Compound, Symmetry, Method, Remark, Net magnetic moment [μB per atom]
V2CAs MAX phase, -, r2SCAN, -, 0.00
MnNbF6, "Fm-3m, cubic", r2SCAN+U, -, 0.00
Ag2CuPS4, "I-4, tetragonal", r2SCAN, -, 0.00
pyroxene-type BiGaO3, -, r2SCAN, -, 0.00
Ti2NiB2, Cmmm, r2SCAN, the magnetic order is undecided, 0.00
LuWO4, "P2/c, monoclinic", r2SCAN+U+rVV10, -, 0.00
ordered Ba0.5Sr1.5YOsO6, "Pn-3, cubic", r2SCAN, -, 0.00
Ti4PdCu, "P4/mmm, tetragonal", r2SCAN, -, 0.00
ordered Mg0.8Hg0.2O, "C2/m, monoclinic", r2SCAN, -, 0.00
Cs2Sr3I8, "C2/m, monoclinic", r2SCAN+rVV10, -, 0.00
Hf4Ni3P8, "P-4m2, tetragonal", r2SCAN, -, 0.00
BaSeF, "Cmce, orthorhombic", r2SCAN+rVV10, -, 0.00
ordered Mg0.5Zn0.5TiO3, "R3, rhombohedral", r2SCAN, -, 0.00
NaBaAs, "P-62m, hexagonal", r2SCAN, -, 0.00
La2Ni4AlSi3, "P-4m2, tetragonal", r2SCAN, -, 0.00
NiAuSn, Pnma, r2SCAN+rVV10, -, 0.00